DFT results

orthorhombic P$_2$O$_5$ (Fdd2) was studied in DFT (r2SCAN), where its P a-axis RMS displacement at 298 K equals 0.079 Å, its rms displacement of P along the b axis at 298 K equals 0.080 Å, its P c-axis RMS displacement at 298 K equals 0.101 Å, its O a-axis RMS displacement at 298 K equals 0.111 Å, its rms displacement of O along the b axis at 298 K equals 0.116 Å and its O c-axis RMS displacement at 298 K equals 0.118 Å.

Within DFT (r2SCAN), monoclinic Zn$_3$TeS$_2$ (Cc) is found to have a Zn a-axis RMS displacement at 298 K of 0.108 Å, an rms displacement of Zn along the b axis at 298 K of 0.108 Å, a Zn c-axis RMS displacement at 298 K of 0.110 Å, a Te a-axis RMS displacement at 298 K of 0.093 Å, an rms displacement of Te along the b axis at 298 K of 0.093 Å and a Te c-axis RMS displacement at 298 K of 0.097 Å.

Cd4Se3S (Pmn21) was studied in r2SCAN+rVV10, where its Cd a-axis RMS displacement at 298 K equals 0.145 Å, its rms displacement of Cd along the b axis at 298 K equals 0.148 Å, its Cd c-axis RMS displacement at 298 K equals 0.152 Å, its Se a-axis RMS displacement at 298 K equals 0.129 Å, its rms displacement of Se along the b axis at 298 K equals 0.131 Å and its Se c-axis RMS displacement at 298 K equals 0.134 Å.

Within r2SCAN+U, tetragonal SrLaCrO$_4$ (I4mm) is found to have an O c-axis RMS displacement at 298 K of 0.083 Å and a 298 K rms displacement ⟨u_⊥c²⟩^(1/2) of oxygen atoms of 0.090 Å.

tetragonal La$_3$Si$_6$N$_{11}$ (P4bm) was studied in DFT (r2SCAN), where its La c-axis RMS displacement at 298 K equals 0.080 Å, its 298 K rms displacement ⟨u_⊥c²⟩^(1/2) of lanthanum atoms equals 0.058 Å, its Si c-axis RMS displacement at 298 K equals 0.054 Å, its 298 K rms displacement ⟨u_⊥c²⟩^(1/2) of silicon atoms equals 0.053 Å, its N c-axis RMS displacement at 298 K equals 0.069 Å and its 298 K rms displacement ⟨u_⊥c²⟩^(1/2) of nitrogen atoms equals 0.070 Å.

Within DFT (r2SCAN), tetragonal BaPr$_2$Sc$_2$O$_7$ (P4$_2$/mnm) is found to have a Ba c-axis RMS displacement at 298 K of 0.079 Å, a 298 K rms displacement ⟨u_⊥c²⟩^(1/2) of barium atoms of 0.086 Å, a Pr c-axis RMS displacement at 298 K of 0.060 Å, a 298 K rms displacement ⟨u_⊥c²⟩^(1/2) of praseodymium atoms of 0.069 Å, a Sc c-axis RMS displacement at 298 K of 0.071 Å and a 298 K rms displacement ⟨u_⊥c²⟩^(1/2) of scandium atoms of 0.058 Å.

Within DFT (r2SCAN), tetragonal AgCuHgSnS$_4$ (I$\bar{4}$) is found to have an Ag c-axis RMS displacement at 298 K of 0.196 Å, a 298 K rms displacement ⟨u_⊥c²⟩^(1/2) of silver atoms of 0.167 Å, a Cu c-axis RMS displacement at 298 K of 0.141 Å, a 298 K rms displacement ⟨u_⊥c²⟩^(1/2) of copper atoms of 0.145 Å, a Hg c-axis RMS displacement at 298 K of 0.169 Å and a 298 K rms displacement ⟨u_⊥c²⟩^(1/2) of mercury atoms of 0.157 Å.

wurtzite-derived Zn$_2$PN$_3$ was studied in DFT (r2SCAN), where its Zn a-axis RMS displacement at 298 K equals 0.071 Å, its rms displacement of Zn along the b axis at 298 K equals 0.070 Å, its Zn c-axis RMS displacement at 298 K equals 0.071 Å, its P a-axis RMS displacement at 298 K equals 0.053 Å, its rms displacement of P along the b axis at 298 K equals 0.051 Å and its P c-axis RMS displacement at 298 K equals 0.051 Å.

monoclinic CaAsP (C2) was studied in DFT (r2SCAN), where its Ca a-axis RMS displacement at 298 K equals 0.088 Å, its rms displacement of Ca along the b axis at 298 K equals 0.106 Å, its Ca c-axis RMS displacement at 298 K equals 0.117 Å, its As a-axis RMS displacement at 298 K equals 0.092 Å, its rms displacement of As along the b axis at 298 K equals 0.093 Å and its As c-axis RMS displacement at 298 K equals 0.093 Å.

orthorhombic CdZnTeSe (I2$_1$2$_1$2$_1$) was studied in r2SCAN+rVV10, where its Cd a-axis RMS displacement at 298 K equals 0.138 Å, its rms displacement of Cd along the b axis at 298 K equals 0.139 Å, its Cd c-axis RMS displacement at 298 K equals 0.143 Å, its Zn a-axis RMS displacement at 298 K equals 0.130 Å, its rms displacement of Zn along the b axis at 298 K equals 0.130 Å and its Zn c-axis RMS displacement at 298 K equals 0.126 Å.

trigonal SrCa$_2$Sb$_2$ (P$\bar{3}$m1) was studied in r2SCAN+rVV10, where its Sr c-axis RMS displacement at 298 K equals 0.113 Å, its 298 K rms displacement ⟨u_⊥c²⟩^(1/2) of strontium atoms equals 0.121 Å, its Ca c-axis RMS displacement at 298 K equals 0.126 Å, its 298 K rms displacement ⟨u_⊥c²⟩^(1/2) of calcium atoms equals 0.112 Å, its Sb c-axis RMS displacement at 298 K equals 0.117 Å and its 298 K rms displacement ⟨u_⊥c²⟩^(1/2) of antimony atoms equals 0.105 Å.

Within DFT (r2SCAN), monoclinic CaP$_4$O$_{11}$ (P2$_1$/c) is found to have a Ca a-axis RMS displacement at 298 K of 0.098 Å, an rms displacement of Ca along the b axis at 298 K of 0.099 Å, a Ca c-axis RMS displacement at 298 K of 0.089 Å, a P a-axis RMS displacement at 298 K of 0.103 Å, an rms displacement of P along the b axis at 298 K of 0.093 Å and a P c-axis RMS displacement at 298 K of 0.110 Å.

Within DFT (r2SCAN), SnNb3S6 (P63/mcm) is found to have a Sn c-axis RMS displacement at 298 K of 0.122 Å, a 298 K rms displacement ⟨u_⊥c²⟩^(1/2) of tin atoms of 0.114 Å, a Nb c-axis RMS displacement at 298 K of 0.074 Å, a 298 K rms displacement ⟨u_⊥c²⟩^(1/2) of niobium atoms of 0.063 Å, a S c-axis RMS displacement at 298 K of 0.081 Å and a 298 K rms displacement ⟨u_⊥c²⟩^(1/2) of sulfur atoms of 0.075 Å.

triclinic NaI·2H$_2$O (P$\bar{1}$) was studied in r2SCAN+rVV10, where its Na a-axis RMS displacement at 298 K equals 0.184 Å, its rms displacement of Na along the b axis at 298 K equals 0.189 Å, its Na c-axis RMS displacement at 298 K equals 0.199 Å, its O a-axis RMS displacement at 298 K equals 0.198 Å, its rms displacement of O along the b axis at 298 K equals 0.212 Å and its O c-axis RMS displacement at 298 K equals 0.200 Å.

Within r2SCAN+rVV10, Ca2As (I4/mmm) is found to have a Ca c-axis RMS displacement at 298 K of 0.105 Å, a 298 K rms displacement ⟨u_⊥c²⟩^(1/2) of calcium atoms of 0.115 Å, an As c-axis RMS displacement at 298 K of 0.082 Å and a 298 K rms displacement ⟨u_⊥c²⟩^(1/2) of arsenic atoms of 0.103 Å.

Within DFT (r2SCAN), rhombohedral ScNb$_3$(PO$_4$)$_6$ (R3) is found to have a Sc c-axis RMS displacement at 298 K of 0.079 Å, a 298 K rms displacement ⟨u_⊥c²⟩^(1/2) of scandium atoms of 0.073 Å, a Nb c-axis RMS displacement at 298 K of 0.068 Å, a 298 K rms displacement ⟨u_⊥c²⟩^(1/2) of niobium atoms of 0.064 Å, a P c-axis RMS displacement at 298 K of 0.079 Å and a 298 K rms displacement ⟨u_⊥c²⟩^(1/2) of phosphorus atoms of 0.072 Å.

orthorhombic Ba$_2$MgSb$_2$ (Ibam) was studied in r2SCAN+rVV10, where its Sb a-axis RMS displacement at 298 K equals 0.125 Å, its rms displacement of Sb along the b axis at 298 K equals 0.114 Å and its Sb c-axis RMS displacement at 298 K equals 0.107 Å.

YSc3S6 (P21/m) was studied in DFT (r2SCAN), where its S a-axis RMS displacement at 298 K equals 0.084 Å, its rms displacement of S along the b axis at 298 K equals 0.082 Å and its S c-axis RMS displacement at 298 K equals 0.083 Å.

Within r2SCAN+rVV10, Sr2VS4 (Pnn2) is found to have a S a-axis RMS displacement at 298 K of 0.123 Å, an rms displacement of S along the b axis at 298 K of 0.125 Å and a S c-axis RMS displacement at 298 K of 0.121 Å.

Within DFT (r2SCAN), orthorhombic Tb$_2$SnS$_5$ (Pbam) is found to have a S a-axis RMS displacement at 298 K of 0.085 Å, an rms displacement of S along the b axis at 298 K of 0.081 Å and a S c-axis RMS displacement at 298 K of 0.081 Å.

orthorhombic perovskite SrNbO$_3$ was studied in DFT (r2SCAN), where its O a-axis RMS displacement at 298 K equals 0.087 Å, its rms displacement of O along the b axis at 298 K equals 0.087 Å and its O c-axis RMS displacement at 298 K equals 0.085 Å.

Within DFT (r2SCAN), Ba4IrO6 (R-3c) is found to have a Ba c-axis RMS displacement at 298 K of 0.087 Å, a 298 K rms displacement ⟨u_⊥c²⟩^(1/2) of barium atoms of 0.091 Å, an Ir c-axis RMS displacement at 298 K of 0.062 Å, a 298 K rms displacement ⟨u_⊥c²⟩^(1/2) of iridium atoms of 0.067 Å, an O c-axis RMS displacement at 298 K of 0.090 Å and a 298 K rms displacement ⟨u_⊥c²⟩^(1/2) of oxygen atoms of 0.096 Å.

monoclinic BiCoO(PO$_4$) (P2$_1$/c) was studied in r2SCAN+U, where its Bi a-axis RMS displacement at 298 K equals 0.082 Å, its rms displacement of Bi along the b axis at 298 K equals 0.075 Å, its Bi c-axis RMS displacement at 298 K equals 0.082 Å, its Co a-axis RMS displacement at 298 K equals 0.076 Å, its rms displacement of Co along the b axis at 298 K equals 0.083 Å and its Co c-axis RMS displacement at 298 K equals 0.083 Å.

Within DFT (r2SCAN), rhombohedral BaSrO$_2$ (R$\bar{3}$m) is found to have a Ba c-axis RMS displacement at 298 K of 0.092 Å, a 298 K rms displacement ⟨u_⊥c²⟩^(1/2) of barium atoms of 0.088 Å, a Sr c-axis RMS displacement at 298 K of 0.082 Å, a 298 K rms displacement ⟨u_⊥c²⟩^(1/2) of strontium atoms of 0.086 Å, an O c-axis RMS displacement at 298 K of 0.100 Å and a 298 K rms displacement ⟨u_⊥c²⟩^(1/2) of oxygen atoms of 0.100 Å.

monoclinic Ca$_2$InTaO$_6$ (P2$_1$/c) was studied in DFT (r2SCAN), where its Ca a-axis RMS displacement at 298 K equals 0.083 Å, its rms displacement of Ca along the b axis at 298 K equals 0.079 Å, its Ca c-axis RMS displacement at 298 K equals 0.089 Å, its In a-axis RMS displacement at 298 K equals 0.062 Å, its rms displacement of In along the b axis at 298 K equals 0.059 Å and its In c-axis RMS displacement at 298 K equals 0.060 Å.

Within DFT (r2SCAN), tetragonal SrCr$_2$P$_2$ (I4/mmm) is found to have a Sr c-axis RMS displacement at 298 K of 0.096 Å, a 298 K rms displacement ⟨u_⊥c²⟩^(1/2) of strontium atoms of 0.098 Å, a Cr c-axis RMS displacement at 298 K of 0.088 Å, a 298 K rms displacement ⟨u_⊥c²⟩^(1/2) of chromium atoms of 0.081 Å, a P c-axis RMS displacement at 298 K of 0.095 Å and a 298 K rms displacement ⟨u_⊥c²⟩^(1/2) of phosphorus atoms of 0.084 Å.

Within DFT (r2SCAN), trigonal SrRuVO$_6$ (P3) is found to have an O c-axis RMS displacement at 298 K of 0.103 Å and a 298 K rms displacement ⟨u_⊥c²⟩^(1/2) of oxygen atoms of 0.094 Å.

RuZn3 (I4/mmm) was studied in DFT (r2SCAN), where its Ru c-axis RMS displacement at 298 K equals 0.067 Å, its 298 K rms displacement ⟨u_⊥c²⟩^(1/2) of ruthenium atoms equals 0.071 Å, its Zn c-axis RMS displacement at 298 K equals 0.080 Å and its 298 K rms displacement ⟨u_⊥c²⟩^(1/2) of zinc atoms equals 0.079 Å.

Within r2SCAN+rVV10, orthorhombic Cd$_4$TeSe$_3$ (Pmm2) is found to have a Se a-axis RMS displacement at 298 K of 0.129 Å, an rms displacement of Se along the b axis at 298 K of 0.130 Å and a Se c-axis RMS displacement at 298 K of 0.138 Å.

Within DFT (r2SCAN), orthorhombic SrScO(BO$_3$) (Pnma) is found to have a B a-axis RMS displacement at 298 K of 0.070 Å, an rms displacement of B along the b axis at 298 K of 0.080 Å, a B c-axis RMS displacement at 298 K of 0.071 Å, an O a-axis RMS displacement at 298 K of 0.077 Å, an rms displacement of O along the b axis at 298 K of 0.098 Å and an O c-axis RMS displacement at 298 K of 0.081 Å.

Within r2SCAN+rVV10, CsScGeS3 (P21/m) is found to have a Ge a-axis RMS displacement at 298 K of 0.124 Å, an rms displacement of Ge along the b axis at 298 K of 0.109 Å, a Ge c-axis RMS displacement at 298 K of 0.110 Å, a S a-axis RMS displacement at 298 K of 0.107 Å, an rms displacement of S along the b axis at 298 K of 0.095 Å and a S c-axis RMS displacement at 298 K of 0.105 Å.

Within r2SCAN+rVV10, orthorhombic C$_4$H$_4$CdN$_{10}$ (Pbcn) is found to have a Cd a-axis RMS displacement at 298 K of 0.113 Å, an rms displacement of Cd along the b axis at 298 K of 0.087 Å, a Cd c-axis RMS displacement at 298 K of 0.118 Å, a C a-axis RMS displacement at 298 K of 0.116 Å, an rms displacement of C along the b axis at 298 K of 0.101 Å and a C c-axis RMS displacement at 298 K of 0.104 Å.